DFT results

With DFT (PBEsol), we obtain for galena (lead(II) sulfide) a longitudinal sound speed in the polycrystalline material of 3.728 km s⁻¹, a vt (polycrystal) of 2.116 km s⁻¹ and an elastic Debye temperature θD of 236.3 K. Measurements on PbS (Fm-3m) find a longitudinal speed of sound of 3460 m/s (NaCl type), a transverse speed of sound of 1910 m/s (NaCl type) and a Debye temperature of 220 K (calorimetric, average over 20-260 K).
With rVV10, we obtain for the (110) face of intermetallic TiAuCu2 (P4/mmm, No. 123) (t_film = 8.9 Å) an electronic DOS in a window of about ±0.2 eV centered on the Fermi energy of 0.874 states/eV per atom, a near-EF spin polarization of 13.98 % and a largest atomic spin magnetic moment of 0.264 Bohr magnetons.
Calculations on HfZrO4 (I41/a) with GW (G0W0 from PBEsol) yield a theoretical electronic band gap of 5.99 eV.
With DFT (PBE), we obtain for InAl2As3 (P3m1) a cell volume per atom of 25.4 Å³ per atom.